DFT results

## orthorhombic PbTi₈Ge₃ [Imm2], under 7.5 GPa pressure
r2SCAN results
calculated bandgap: 0.0 eV

## Ge4SSeTe2 [R3m], at 4.5 GPa
r2SCAN results
V/N: 23 Å³/atom

## orthorhombic ScZn₃S₄ [Cmmm]
PBEsol results
room-temperature resistivity: 33 micro-ohm cm

## rhombohedral Au₃Sr₂Si [R3̄m]
HISS results
lowest zone-center optical phonon frequency (negative if imaginary): 20.89 cm-1

## tetragonal Sc₂S [P4/nmm], (100) biaxial strain, ε = -0.75%
r2SCAN-L results
density of states within about 0.2 eV of the Fermi energy: 0.769 states/eV per atom
strain-induced change in total energy: 1.141 meV atom⁻¹
average in-plane stress (tensile positive): -1.036 GPa

## monoclinic ordered Mg₀.₂₅Zn₀.₅Hg₀.₂₅Te [Pm]
PET-OMat-S (machine-learned potential) results
bulk modulus K: 37 GPa

## hexagonal Sr₃Na₃AsSb₂ [P6̄2m]
HSE06 results
V/N: 30 Å³/atom

## rhombohedral ordered Si₂.₅Ge₁.₅C [R3m], under 8 GPa pressure
PBEsol results
lowest zone-center optical phonon frequency (negative if imaginary): 46.94 cm-1

## monoclinic ordered BeSnP₀.₅As₁.₅ [C2], (001) biaxial strain, ε = +1.5%
r2SCAN results
strain-induced change in total energy: 4.275 meV atom⁻¹
average in-plane stress (tensile positive): 2.066 GPa

## tetragonal CdAg₂GeSe₄ [I4̄]
HSE06 results
calculated min. direct gap: 1.143 eV

## monoclinic Al₃AgCu₂S₆ [C2]
SevenNet-l3i5 (machine-learned potential) results
bulk modulus K: 76 GPa

## rhombohedral ordered Ga₀.₅Al₀.₅N [R3̄m], under 4.5 GPa pressure
r2SCAN results
lowest zone-center optical phonon frequency (negative if imaginary): 200.9 cm-1